Relaxed structures from a DFT study of these cases:
- a Si dangling bond (backed by three Si) with Sb in place of the Si near the interface of SiO2 on Si0.75Ge0.25(001) strained to Si
- a Si dangling bond (backed by three Si) near the interface of SiO2 on Si0.75Ge0.25(001) strained to Si

They can include metastable forms and reference structures, such as a clean host or a free molecule. Learned potentials proposed many of the starting structures, and made any amorphous part.

A periodic cell (Ge20H5O69SbSi112, charge +2), relaxed in r2SCAN:
207
Lattice="10.8886 0 0 0 10.8886 0 0.5327 0.1803 30.2467" pbc="T T T"
O 2.808 8.203 0.155
O 8.332 2.71 0.252
Sb 7.364 7.282 0.319
Si 4.395 4.092 0.586
Si 1.651 7.101 0.559
Si 3.927 9.328 0.616
Si 1.296 1.31 0.696
Si 7.244 1.569 0.726
Si 9.184 9.152 0.697
Si 9.45 3.776 0.83
Si 2.809 5.403 1.824
Si 2.825 0.056 1.968
Si 5.676 2.77 2.039
Si 8.326 5.507 1.993
Si 0.097 8.21 1.952
Si 5.557 8.209 1.956
Si 8.289 10.852 2.078
Si 0.051 2.603 2.184
Si 4.187 6.766 3.236
Si 4.22 1.406 3.312
Si 1.501 4.073 3.303
Si 1.471 9.558 3.32
Si 6.988 4.141 3.385
Si 9.699 6.817 3.353
Si 6.859 9.545 3.38
Si 9.6 1.282 3.501
Si 2.875 2.761 4.713
Ge 5.528 5.453 4.743
Si 2.866 8.171 4.659
Si 8.295 8.186 4.71
Si 8.302 2.756 4.793
Ge 0.143 5.422 4.751
Ge 0.119 10.819 4.836
Ge 5.52 10.914 4.78
Ge 1.513 1.392 6.136
Si 4.192 4.082 6.145
Ge 1.534 6.832 6.126
Ge 6.941 6.838 6.135
Si 4.163 9.505 6.122
Ge 6.926 1.404 6.176
Si 9.667 4.068 6.163
Si 9.609 9.478 6.181
Si 8.305 5.431 7.529
Si 5.541 8.196 7.536
Si 11.006 8.154 7.544
Si 2.847 10.871 7.536
Si 11.013 2.728 7.564
Si 5.546 2.762 7.562
Si 2.871 5.447 7.553
Si 8.292 10.885 7.56
Si 4.181 1.383 8.868
Si 9.638 1.372 8.915
Si 1.516 4.067 8.892
Si 6.951 4.086 8.899
Si 4.206 6.832 8.909
Si 9.649 6.793 8.882
Si 1.482 9.515 8.887
Si 6.916 9.532 8.896
Si 8.292 8.159 10.242
Si 2.881 2.738 10.293
Si 8.298 2.746 10.313
Ge 5.577 5.443 10.311
Ge 11.006 5.405 10.288
Si 2.849 8.198 10.298
Ge 5.524 10.912 10.286
Ge 10.999 10.863 10.312
Ge 1.532 1.37 11.691
Ge 6.885 1.419 11.712
Si 4.221 4.069 11.701
Si 9.657 4.065 11.713
Ge 1.514 6.789 11.686
Ge 6.977 6.831 11.714
Si 9.598 9.474 11.653
Si 4.165 9.568 11.691
Si 10.935 8.103 13.032
Si 5.555 8.237 13.028
Si 8.22 10.822 13.005
Si 11.039 2.717 13.078
Si 2.912 5.428 13.095
Si 8.337 5.43 13.126
Si 5.537 2.786 13.189
Si 2.858 10.904 13.16
Si 9.597 1.29 14.263
Si 1.422 9.429 14.33
Si 1.556 4.054 14.43
Si 4.265 6.883 14.393
Si 6.882 9.53 14.45
Si 6.977 4.136 14.528
Si 9.649 6.799 14.521
Si 4.183 1.42 14.576
Si 10.895 10.753 15.606
Si 8.379 2.651 15.732
Si 2.804 8.158 15.726
Ge 11.093 5.409 15.849
Si 8.274 8.222 15.833
Ge 5.772 5.747 15.873
Ge 5.58 10.92 15.929
Si 3.028 2.973 15.979
O 1.067 0.92 16.272
Si 10.078 3.619 17.015
Si 4.212 4.603 17.117
Si 3.954 9.618 17.11
Si 9.425 9.759 17.13
Si 7.298 1.163 17.183
Si 1.816 6.579 17.155
Si 0.809 1.997 17.463
O 2.318 2.616 17.466
Ge 6.943 7.183 17.524
O 3.028 5.606 17.668
O 8.367 10.903 17.665
H 3.015 10.547 17.799
O 5.024 3.98 18.373
H 9.646 3.988 18.373
O 9.999 8.969 18.44
O 6.802 2.015 18.473
O 1.107 7.226 18.46
Si 5.336 8.573 18.634
O 11.189 1.163 18.747
Si 6.324 3.412 19.143
O 7.552 4.481 19.155
O 9.595 6.42 19.191
Si 10.635 7.677 19.202
Si 8.019 6.028 19.403
O 5.925 9.871 19.459
O 4.75 7.533 19.759
Si 10.925 1.227 20.347
O 5.854 3.121 20.638
O 9.337 1.176 20.712
O 11.038 8.139 20.691
O 0.686 2.611 20.83
O 4.654 0.801 21.035
O 7.747 6.348 20.976
Si 5.64 10.417 20.971
O 0.715 10.779 20.974
O 3.263 2.984 21.238
Si 4.553 7.67 21.374
Si 4.714 2.356 21.49
O 1.579 4.977 21.593
Si 10.948 9.451 21.64
O 7.049 10.887 21.573
O 3.026 7.276 21.714
Si 8.6 0.266 21.849
Si 1.773 3.358 21.76
O 4.934 9.197 21.779
O 9.371 9.732 21.901
O 5.507 6.66 22.186
Si 7.009 6.119 22.412
Si 2.315 6.072 22.53
O 7.006 4.559 22.864
O 5.207 2.546 23.022
O 0.815 9.173 23.029
O 8.726 1.01 23.269
O 1.477 2.829 23.255
O 3.457 5.235 23.319
O 1.329 6.679 23.648
O 7.677 6.991 23.6
Si 6.213 3.524 23.839
H 1.942 3.213 24.003
Si 0.663 8.05 24.179
O 10.009 7.749 24.453
Si 8.082 1.228 24.725
O 7.205 2.588 24.706
O 5.354 4.416 24.885
Si 3.917 5.14 24.853
Si 8.576 7.235 24.92
O 7.182 10.817 25.136
O 2.769 4.216 25.541
O 4.013 6.606 25.515
O 1.339 8.571 25.535
O 8.717 5.827 25.73
O 9.313 1.43 25.758
O 7.969 8.38 25.902
O 5.446 8.835 25.919
H 2.824 10.584 25.979
Si 6.887 9.564 26.126
O 0.753 2.714 26.328
Si 4.536 7.677 26.61
Si 2.155 9.446 26.617
Si 10.162 2.26 26.838
Si 2.024 3.578 26.815
O 9.364 3.628 27.203
Si 8.953 5.197 27.196
O 3.265 8.436 27.275
O 3.073 2.613 27.581
O 5.254 4.135 27.621
O 6.925 10.178 27.641
O 5.38 6.826 27.718
O 1.135 10.015 27.747
O 1.601 4.786 27.801
O 5.343 1.429 27.938
O 10.148 6.046 27.931
O 7.577 5.339 28.032
O 10.39 1.254 28.1
Si 4.542 2.802 28.215
Si 5.992 5.435 28.27
Si 6.148 0.236 28.687
Si 0.561 5.548 28.76
Si 11.073 10.828 28.756
O 9.962 9.815 29.385
O 1.371 6.756 29.482
O 5.117 10.204 29.544
O 7.209 0.961 29.673
O 4.429 3.08 29.819
O 10.917 4.499 29.868
O 5.722 5.357 29.887
H 2.342 2.488 30.004
O 1.013 0.374 30.079

A periodic cell (Ge20H5O69SbSi112), relaxed in HSE06:
207
Lattice="10.8886 0 0 0 10.8886 0 0.5327 0.1803 30.2467" pbc="T T T"
O 2.82 8.196 0.18
O 8.326 2.714 0.276
Sb 7.392 7.3 0.39
Si 4.412 4.104 0.633
Si 1.669 7.095 0.611
Si 1.316 1.316 0.746
Si 3.932 9.321 0.665
Si 7.248 1.57 0.774
Si 9.21 9.16 0.759
Si 9.442 3.773 0.876
Si 2.821 5.404 1.852
Si 2.826 0.043 1.999
Si 8.337 5.503 2.027
Si 0.116 8.199 1.985
Si 5.562 8.212 1.988
Si 5.683 2.769 2.065
Si 8.29 10.858 2.107
Si 0.039 2.592 2.207
Si 4.221 1.404 3.342
Si 1.506 4.062 3.325
Si 4.197 6.763 3.277
Si 6.993 4.139 3.424
Si 9.707 6.815 3.388
Si 1.478 9.55 3.365
Si 6.865 9.545 3.413
Si 9.601 1.274 3.546
Si 2.879 2.759 4.721
Si 2.875 8.168 4.669
Si 8.301 8.186 4.717
Si 8.309 2.753 4.803
Ge 0.151 5.412 4.764
Ge 5.529 5.442 4.761
Ge 5.521 10.91 4.795
Ge 0.121 10.813 4.854
Ge 1.54 6.83 6.143
Si 4.162 9.499 6.145
Ge 1.52 1.393 6.157
Ge 6.93 1.407 6.195
Si 4.188 4.074 6.171
Si 9.668 4.062 6.184
Ge 6.946 6.839 6.151
Si 9.607 9.471 6.203
Si 8.306 5.428 7.524
Si 11.003 8.149 7.537
Si 5.545 8.194 7.532
Si 2.847 10.869 7.532
Si 11.015 2.725 7.561
Si 5.545 2.756 7.56
Si 2.871 5.444 7.552
Si 8.294 10.881 7.556
Si 4.182 1.378 8.873
Si 9.638 1.37 8.918
Si 1.513 4.066 8.897
Si 6.951 4.082 8.9
Si 4.205 6.831 8.912
Si 9.649 6.789 8.884
Si 1.478 9.511 8.886
Si 6.916 9.531 8.899
Si 8.294 8.159 10.219
Si 2.88 2.736 10.269
Si 8.298 2.744 10.29
Ge 5.574 5.438 10.288
Ge 11.001 5.401 10.271
Si 2.848 8.199 10.273
Ge 5.523 10.908 10.27
Ge 10.995 10.857 10.292
Si 9.594 9.47 11.64
Ge 1.532 1.368 11.676
Ge 6.888 1.415 11.703
Si 4.216 4.065 11.687
Si 9.651 4.061 11.7
Ge 1.511 6.791 11.674
Ge 6.974 6.83 11.696
Si 4.159 9.566 11.679
Si 11.034 2.716 13.037
Si 10.931 8.106 13.003
Si 5.548 8.235 12.989
Si 8.222 10.817 12.979
Si 2.911 5.427 13.061
Si 8.331 5.428 13.089
Si 2.855 10.901 13.131
Si 5.528 2.781 13.157
Si 9.606 1.285 14.236
Si 1.416 9.431 14.311
Si 1.55 4.053 14.392
Si 4.263 6.884 14.362
Si 6.871 9.524 14.417
Si 6.969 4.133 14.491
Si 9.637 6.802 14.486
Si 4.175 1.417 14.553
Si 10.888 10.751 15.576
Si 8.368 2.646 15.675
Si 2.802 8.155 15.689
Ge 11.086 5.411 15.79
Ge 5.765 5.741 15.832
Si 8.253 8.212 15.79
Si 3.01 2.97 15.933
Ge 5.573 10.914 15.892
O 1.053 0.877 16.31
Si 10.065 3.62 16.95
Si 7.295 1.164 17.131
Si 4.197 4.599 17.065
Si 1.808 6.569 17.103
Si 3.953 9.607 17.084
Si 9.401 9.751 17.07
Si 0.794 2.013 17.433
O 2.3 2.626 17.427
Ge 6.928 7.178 17.497
O 3.019 5.602 17.629
O 8.361 10.905 17.623
H 3.021 10.533 17.782
O 5.015 3.98 18.328
H 9.62 4.001 18.301
O 6.803 2.024 18.425
O 1.09 7.211 18.412
O 9.982 8.957 18.381
Si 5.329 8.568 18.612
O 11.18 1.25 18.766
Si 6.311 3.411 19.093
O 7.536 4.48 19.149
Si 10.623 7.677 19.145
O 9.584 6.423 19.184
Si 8.006 6.029 19.379
O 5.917 9.862 19.453
O 4.754 7.541 19.762
Si 10.91 1.262 20.353
O 5.827 3.111 20.588
O 11.04 8.161 20.628
O 9.326 1.201 20.729
O 0.662 2.623 20.902
O 4.643 0.795 21.021
O 7.75 6.333 20.965
Si 5.633 10.415 20.952
O 0.695 10.798 20.95
O 3.248 2.973 21.247
Si 4.568 7.678 21.369
Si 4.708 2.352 21.46
O 1.59 4.978 21.632
Si 10.932 9.457 21.585
O 7.038 10.894 21.559
O 3.048 7.27 21.724
Si 8.589 0.261 21.836
Si 1.776 3.36 21.797
O 4.931 9.207 21.778
O 9.354 9.726 21.843
O 5.534 6.69 22.195
Si 7.028 6.125 22.405
Si 2.327 6.085 22.55
O 6.992 4.567 22.862
O 5.215 2.544 22.985
O 0.788 9.178 22.98
O 8.724 0.955 23.278
O 1.51 2.838 23.298
O 3.46 5.256 23.352
O 1.33 6.712 23.645
O 7.723 6.973 23.596
Si 6.207 3.514 23.82
H 1.955 3.248 24.043
Si 0.667 8.089 24.16
O 10.023 7.787 24.478
Si 8.089 1.222 24.728
O 7.208 2.575 24.665
O 5.339 4.372 24.883
Si 3.924 5.134 24.882
Si 8.595 7.247 24.931
O 7.186 10.828 25.176
O 4.059 6.595 25.537
O 1.378 8.647 25.478
O 2.76 4.235 25.57
O 9.328 1.464 25.733
O 8.754 5.853 25.751
O 7.962 8.392 25.893
O 5.449 8.839 25.961
H 2.863 10.613 26.048
Si 6.887 9.573 26.164
O 0.768 2.717 26.364
Si 4.543 7.671 26.643
Si 2.161 9.463 26.628
Si 10.167 2.265 26.847
Si 2.035 3.586 26.856
O 9.369 3.636 27.195
Si 8.974 5.21 27.218
O 3.247 8.416 27.264
O 3.105 2.632 27.594
O 5.29 4.139 27.644
O 1.106 10.001 27.729
O 6.921 10.186 27.67
O 1.606 4.782 27.841
O 5.379 6.823 27.75
O 5.35 1.431 27.979
O 7.59 5.361 28.028
O 10.174 6.039 27.952
O 10.369 1.229 28.079
Si 4.567 2.815 28.252
Si 6.011 5.44 28.311
Si 6.151 0.238 28.74
Si 0.57 5.541 28.814
Si 11.084 10.832 28.771
O 10 9.832 29.443
O 1.385 6.739 29.529
O 5.124 10.201 29.582
O 7.214 0.964 29.708
O 4.446 3.109 29.839
O 10.903 4.489 29.896
O 5.751 5.354 29.915
O 1.083 0.433 30.018
H 2.41 2.528 30.121
